DFT results

monoclinic Sr₃Cu₂Sn₄(110) surface (space group C2/m), film 8.5 angstroms in thickness / DFT-r2SCAN / WF 3.6 eV
tetragonal Nb₃Ru₄Al(110) surface (space group P4/mmm), film 10.8 angstroms in thickness / DFT-HSE06 / WF 4.5 eV
LaYIrGa, (010) thin film, slab thickness of about 10 Å, indexed in the ordered cell, Ga atoms nearest the surface replaced with Sn / DFT-PBEsol / WF 3.2 eV
tetragonal Ti₄WGe₃(101) surface (space group I4/mcm), film 4.5 angstroms in thickness / DFT-r2SCAN / WF 4.1 eV
orthorhombic W₂B₃(100) surface (space group Imm2), film 4.5 angstroms in thickness / DFT-r2SCAN / WF 5.0 eV
Pd3Se2 (space group R32), (0001) surface, 13.0 Å film / DFT-HSE06 / WF 5.4 eV
monoclinic WSnS₄ (space group Cm), isolated sheet, 2-layer-thick film / DFT (LDA) (remark: doubtful) / WF 6.1 eV
tetragonal Sc₂Pd₂Sn(100) surface (space group P4/mbm), film 15.0 angstroms in thickness / MS1 / WF 3.4 eV
orthorhombic YPtAg(010) surface (space group Cmcm), film 9.5 angstroms in thickness / DFT-r2SCAN / WF 2.6 eV
tetragonal CaLaZn(100) surface (space group I4mm), film 5.4 angstroms in thickness / DFT-PBEsol / WF 3.2 eV
MgScCu2, (10-10) film, about 11 Å thick (on the ordered crystal's own axes) / SCAN+rVV10 / WF 3.8 eV
tetragonal V₅W₄Cr(110) surface (space group P4/mmm), film 4.3 angstroms in thickness / HSE12s / WF 4.8 eV
Sr3Zn2Sn4, (110) film, about 9 Å thick (on the ordered crystal's own axes), with Ge for the outermost Sn / DFT-PBEsol / WF 3.1 eV
WIr, (110) thin film, film thickness ~8 Å / DFT-r2SCAN / WF 4.5 eV
orthorhombic LaCoC₂(010) surface (space group Amm2), film 11.3 angstroms in thickness / DFT-PBEsol / WF 3.6 eV
tetragonal La₃Si₂C₂(100) surface (space group I4/mmm), film 3.8 angstroms in thickness / DFT (LDA) / WF 2.5 eV
Ru(101̄1) surface, film 10.2 angstroms in thickness / DFT-PBEsol / WF 5.1 eV; vs observed: Ru (hexagonal close packed, P63/mmc): work function 4.71 eV
Fe₂Co₂Ge, (0001) thin film, slab thickness of about 12 Å, indexed in the ordered cell, Fe atoms nearest the surface replaced with Ru / DFT (LDA) / WF 4.6 eV
cubic Sr₂MgSn(110) surface (space group Fm3̄m), film 17.0 angstroms in thickness / DFT (LDA) / WF 3.1 eV
tetragonal GdScGe(100) surface (space group I4/mmm), film 8.4 angstroms in thickness / DFT-r2SCAN / WF 3.4 eV
InBiO₂, (101̄0) thin film, ≈9-Å-thick layer, indices in the ordered crystal's lattice basis / DFT-PBEsol (remark: doubtful) / WF 4.3 eV
tetragonal BaGa₂Ge₂(100) surface (space group I4/mmm), film 13.4 angstroms in thickness / DFT-r2SCAN / WF 3.8 eV
BiSb₃SeTe₅, substitutional magnesium on the antimony site (site 2 of 3) in a sheet, 1/6 substitution / DFT-r2SCAN (remark: doubtful) / WF 5.4 eV
Ca₃Pd, (010) thin film, ~10 Å thick, outermost Ca replaced by Sr / DFT-r2SCAN / WF 2.5 eV
tetragonal ZrPdIn₂(110) surface (space group P4/mmm), film 6.8 angstroms in thickness / HISS / WF 4.2 eV
cubic CaTl₃(311) surface (space group Pm3̄m), film 8.6 angstroms in thickness / DFT-PBEsol / WF 3.3 eV
beta-RbCO₂(010) surface, film 16.9 angstroms in thickness / DFT-PBEsol / WF 3.8 eV
tetragonal BaCu₂GaS₄(100) surface (space group I4̄2m), film 12.7 angstroms in thickness / DFT-HSE06 / WF 5.5 eV
MoO₂Cl₂, substitutional nitrogen on the oxygen site (site 2 of 2) in a sheet, x_N = 25% / DFT-PBEsol / WF 7.5 eV
TiCu8 (space group I4/mmm), (110) surface, 10.9 Å film / OFR2 / WF 4.4 eV
Sc3Pt4In (space group R-3m), (10-10) surface, 6.6 Å film / DFT-r2SCAN / WF 3.6 eV
rhombohedral NiI₃ (space group R3̄), isolated sheet, 1-layer slab / r2SCAN+rVV10 / WF 6.0 eV